tetragonal Y4Ge2N (I4/mmm) by r²SCAN => atomic volume 22.8 Å³/atom
CaNi3Zn2 (Cmmm) by r2SCAN+rVV10 => K0 117 GPa
trigonal MgSc2S3 (P-3m1) by isotropic Eliashberg theory in r2SCAN => isotropic Eliashberg Tc (r2SCAN, SOC-corrected where applicable) 2.6 K
Co (Im-3m), (100) surface by r²SCAN => electron work function 3.97 eV [expt.: Co (P63/mmc): work function 4.97 eV (measured in UHV)]
L12 Fe3Ga (Pm-3m) by r²SCAN => K0 175 GPa
orthorhombic Ba2Ga6O11 (Pnnm) by PBE0 => theoretical direct band gap 5.36 eV, theoretical band gap in the presence of spin-orbit coupling 5.28 eV, mass density 5.58 g/cc, signed distance to the hull of all other phases (positive above) 1 meV per atom
GeO2 (Pa-3), (221) surface by r²SCAN => surface energy per unit area 1.07 J/m2
orthorhombic BaCaZr2O6 (Imm2) by an optimally tuned hybrid with spin-orbit coupling => theoretical band gap Eg 5.88 eV
cubic Cd3BeSe4 (P-43m) by r²SCAN => electronic dielectric constant 6.32, min. optical phonon freq. (Γ point) 45 1/cm, ω_max(Γ) with LO–TO splitting 435 1/cm, average polar-mode frequency ⟨ω⟩ 146 1/cm
RbSn3As3 (Pnma), temperature: 900, bands: hse06, carriers: holes, doping: 19 by phonons at Γ and the response to a field (r2SCAN+rVV10) => static relative permittivity supplied to AMSET 14.5, effective phonon energy for polar optical scattering 15 meV
orthorhombic CaPdIn4 (Cmcm) by r2SCAN+rVV10 => K0 65 GPa
orthorhombic MgV3O7 (Pnma) by r2SCAN+U => phonon mean free path at 50% cumulative lattice thermal conductivity at 300 K (BTE, r2SCAN+U) 5.1 nm, r2SCAN+U BTE 4ph share of heat-carrying phonon scattering at T = 300 K 23.3 %
rhombohedral PZT 50/50 (R3) by HSE06 => theoretical direct band gap 3.93 eV
AgCdInSe3 (Cm) by r2SCAN+rVV10 => K0 53 GPa
monoclinic BaPbAl4O8 (Pm) by HSE06 => magnetic moment 0.00 μ_B/atom
rhombohedral Hf3O (R-3c) by r2SCAN, for the best-conducting or the mean polarisation (remark: above a zero of ε1 at 0.40 eV that is too damped to count) => lowest plasmon excitation energy (polarization-averaged or polarized along the best-conducting direction) 10.38 eV